Computed values

## parallel-stacked bilayer WSe2 along the AbA BcB → AbA CaC sliding path, 0.5 GPa pressure applied perpendicular to the layers, first letter is the lowest site, anion sites in capitals
rev-vdW-DF2 results
remark: not checked against measurements; sensitive to the choice of valence shells
energy of a shear domain wall (Frenkel-Kontorova model): 1.042 eV/nm
energy of a tensile domain wall (Frenkel-Kontorova model): 1.628 eV/nm
width of a tensile domain wall (Frenkel-Kontorova model): 5.81 nm

## R-type (parallel) bilayer InSe sliding from the AbbA BccB state to the AbbA CaaC state, 4 GPa pressure applied perpendicular to the layers, first letter is the lowest site, anion sites in capitals
r²SCAN+rVV10 results
remark: not checked against measurements
energy of a shear domain wall (Frenkel-Kontorova model): 1.165 eV/nm
energy of a tensile domain wall (Frenkel-Kontorova model): 1.959 eV/nm
width of a tensile domain wall (Frenkel-Kontorova model): 3.30 nm

## parallel-stacked bilayer MoS2 along the AbA BcB → AbA CaC sliding path, 2 GPa pressure applied perpendicular to the layers, first letter is the lowest site, anion sites in capitals
r²SCAN+rVV10 results
remark: not checked against measurements
energy of a shear domain wall (Frenkel-Kontorova model): 1.211 eV/nm
energy of a tensile domain wall (Frenkel-Kontorova model): 1.976 eV/nm
width of a tensile domain wall (Frenkel-Kontorova model): 5.08 nm

## a bilayer of α-In2Se3 (fourfold side down) on α-In2Se3 (fourfold side up) sliding from AcBbA BcCaB to AcBbA CaAbC stacking, at -4% biaxial strain, sites lettered from the bottom, anions in capitals
r²SCAN+rVV10 results
remark: not checked against measurements; a layer's own planes slip at some shifts, so it may keep its form only by symmetry
energy of a shear domain wall (Frenkel-Kontorova model): 0.631 eV/nm
energy of a tensile domain wall (Frenkel-Kontorova model): 1.201 eV/nm
width of a tensile domain wall (Frenkel-Kontorova model): 7.97 nm

## an antiparallel bilayer of SnS2 sliding from AbC AcB to AbC BaC stacking, under a vertical pressure of 4 GPa, sites lettered from the bottom, anions in capitals
r²SCAN+rVV10 results
remark: not checked against measurements
energy of a shear domain wall (Frenkel-Kontorova model): 1.289 eV/nm
energy of a tensile domain wall (Frenkel-Kontorova model): 2.097 eV/nm
width of a tensile domain wall (Frenkel-Kontorova model): 3.57 nm

## antiparallel PtSe2 homobilayer switching from AbC AcB to AbC BaC stacking by interlayer sliding, 8 GPa pressure applied perpendicular to the layers, first letter is the lowest site, anion sites in capitals
DFT-LDA results
remark: not checked against measurements
energy of a shear domain wall (Frenkel-Kontorova model): 1.704 eV/nm
energy of a tensile domain wall (Frenkel-Kontorova model): 2.834 eV/nm
width of a tensile domain wall (Frenkel-Kontorova model): 2.46 nm

## antiparallel HfSe2 homobilayer switching from AbC AcB to AbC BaC stacking by interlayer sliding, 1 GPa pressure applied perpendicular to the layers, first letter is the lowest site, anion sites in capitals
r²SCAN+rVV10 results
remark: not checked against measurements
energy of a shear domain wall (Frenkel-Kontorova model): 0.809 eV/nm
energy of a tensile domain wall (Frenkel-Kontorova model): 1.267 eV/nm
width of a tensile domain wall (Frenkel-Kontorova model): 6.04 nm

## R-type BN bilayer whose stacking order changes from Ab Bc to Ab Ca as one layer slides over the other, 2 GPa pressure applied perpendicular to the layers, first letter is the lowest site, anion sites in capitals
DFT-LDA results
remark: not checked against measurements
energy of a shear domain wall (Frenkel-Kontorova model): 0.951 eV/nm
energy of a tensile domain wall (Frenkel-Kontorova model): 1.539 eV/nm
width of a tensile domain wall (Frenkel-Kontorova model): 8.26 nm